| crystal | symmetry | method | result |
|---|---|---|---|
| RbK3Na2Cl6 | #12 | r²SCAN+rVV10 | Vzz at the Rb nucleus -3.18 ×10²¹ V/m²; electric field gradient asymmetry η at the rubidium nucleus 0.38; magnitude of CQ(Rb) 10.3 MHz; highest ν_NQR(Rb) 5.25 MHz; Vzz at the Na nucleus 0.194 ×10²¹ V/m²; electric field gradient asymmetry η at the sodium nucleus 0.48 |
| Ba2GaAmSe5 | #2 | r²SCAN+rVV10 | Vzz at the Ga nucleus 4.40 ×10²¹ V/m²; electric field gradient asymmetry η at the gallium nucleus 0.82; magnitude of CQ(Ga) 18.2 MHz; highest ν_NQR(Ga) 10.1 MHz |
| NiPdS2 | #115 | r²SCAN | Vzz at the Ni nucleus -11.2 ×10²¹ V/m²; electric field gradient asymmetry η at the nickel nucleus 0.02; magnitude of CQ(Ni) 43.9 MHz; highest ν_NQR(Ni) 21.9 MHz |
| La3RhIrPdSn3 | #174 | r²SCAN | Vzz at the Pd nucleus 18.5 ×10²¹ V/m²; electric field gradient asymmetry η at the palladium nucleus 0.00; magnitude of CQ(Pd) 295 MHz; highest ν_NQR(Pd) 88.4 MHz; Vzz at the Sn nucleus 10.1 ×10²¹ V/m²; electric field gradient asymmetry η at the tin nucleus 0.98 |